DFT results

ordered Hf0.5Zr0.5Se2 in #119 by DFT (PBEsol) -> average volume per atom 25.3 Å3/atom